Calculations on a Ga atom (bonded to 4 O; 3.96 Å from the defect) at interstitial H (charge +1; as a hydroxyl; nearest metals Zn at 2.3 Å, Zn at 2.4 Å, Ga at 2.4 Å, Ga at 2.5 Å and In at 3.0 Å) in amorphous In-Ga-Zn oxide (In:Ga:Zn = 2:3:1) with LAK on r²SCAN geometries (remark: such values missed their lab check; a learned potential made the glass) yield a gallium-71 quadrupolar coupling C_Q of 21.6 MHz. Calculations on a Ga atom (bonded to 4 O; 3.80 Å from the defect) at interstitial H (charge +1; as a hydroxyl; nearest metals Zn at 2.3 Å, Ga at 2.4 Å, Zn at 2.8 Å, Ga at 3.0 Å and Ga at 3.1 Å) in a-GaZnO (Ga:Zn = 2:1) with LAK on r²SCAN geometries (remark: such values missed their lab check; a learned potential made the glass) yield a gallium-71 quadrupolar coupling C_Q of -20.8 MHz. With HSE06 on r²SCAN geometries, we obtain for a Ga atom (bonded to 5 O; 3.48 Å from the defect) at interstitial H (charge -1; as a hydroxyl; nearest metals Ga at 2.3 Å, Ga at 2.5 Å, Ga at 2.7 Å, Ga at 2.8 Å and Ga at 3.0 Å) in Ga2O3 in the amorphous state (remark: such values missed their lab check; a learned potential made the glass; metals trap two of the electrons; includes a lasting rearrangement of the glass) a gallium-71 quadrupolar coupling C_Q of -12.5 MHz. Calculations on a Ga atom (bonded to 4 O at 1.81 to 1.89 Å) in a-InGaO (In:Ga = 1:1) (defect-free, quenched sample 5) with r²SCAN with semicore states (remark: such values missed their lab check; a learned potential made the glass) yield a gallium-71 quadrupolar coupling C_Q of 22.9 MHz.